Simulation summary

According to strained cells' stresses (r2SCAN), CaAlSiH [P3m1] (temperature: 300, bands: hse06, carriers: holes, doping: 19) has an AMSET input longitudinal modulus of 115 GPa.
According to strained cells' stresses (r2SCAN), ordered LiRhSe1.5S0.5 [P3m1] (temperature: 300, bands: hse06, carriers: holes, doping: 19) has an AMSET input longitudinal modulus of 114 GPa.
At the r²SCAN level, KTaO3 [Pm-3m] (temperature: 300, carriers: electrons, doping: 19) shows an AMSET input longitudinal modulus of 390 GPa.